Computed values

| Compound | Case | Functional | Remark | Result |
|---|---|---|---|---|
| amorphous SiO2 with 4.1 OH/nm² | reaction [C2H3O2]* + HfCp2Me2 → Me* + [C2H3O2]Hf(C5H5)2Me (HfCp2Me2 = bis(cyclopentadienyl)dimethylhafnium) at a full inhibitor layer of acetic acid (bound by AcOH + OH* → C2H3O2* + H2O; 3.4 per nm²), surface cell area 1.45 nm², p = 10 Pa | transition-state theory on rev-vdW-DF2//r2SCAN+rVV10 | not checked against measurements; one patch of a glass that a learned potential made; the separated products may be too high; the slab has a lower form; with estimated vibrations | Arrhenius-form activation energy for release of the gaseous product from the surface at 250 °C 0.64 eV; log10 of the rate coefficient for desorption of the gaseous product in s⁻¹ at 250 °C 12.9 |
| amorphous HfO2 with 6.7 OH/nm² | reaction O-H* + MoF6 → O-MoF5* + HF (with that O pulled off the surface), surface cell area 1.19 nm², p = 10 Pa | transition-state theory on r2SCAN+rVV10 | not checked against measurements; one patch of a glass that a learned potential made; other bonds change too; with estimated vibrations | Arrhenius-form activation energy for release of the gaseous product from the surface at 250 °C 0.69 eV; log10 of the pre-exponential factor for product desorption in s⁻¹ at 250 °C 17.1; log10 of the rate coefficient for desorption of the gaseous product in s⁻¹ at 250 °C 10.4 |
| amorphous Al2O3 with 7.2 OH/nm² | reaction C8H17S* + H* → OctSH at a full inhibitor layer of 1-octanethiol (bound by OctSH + OH* → C8H17S* + H2O; 4.5 per nm²), A = 1.11 nm² per cell | transition-state theory on optB88-vdW//r2SCAN+rVV10 | r2SCAN+rVV10 missed its lab check on layers' densities and losses; one patch of a glass that a learned potential made; the slab has a lower form | Arrhenius-form activation energy for release of the gaseous product from the surface at 250 °C 1.49 eV; log10 of the rate coefficient for desorption of the gaseous product in s⁻¹ at 250 °C 6.1 |
| a-Si3N4 with an areal density of 4.3 per nm² for NH2 and 4.3 per nm² for NH | reaction N-H* + TaCl5 → N-TaCl4* + HCl, surface cell area 1.16 nm², p = 10 Pa | transition-state theory on ωB97M-V//r2SCAN+rVV10 | not checked against measurements; its edge-sharing tetrahedra may be unusually reactive; one patch of a glass that a learned potential made; the adsorbed by-product has given its proton to another atom; the slab has a lower form | Arrhenius-form activation energy for release of the gaseous product from the surface at 250 °C 0.36 eV; log10 of the rate coefficient for desorption of the gaseous product in s⁻¹ at 250 °C 12.6 |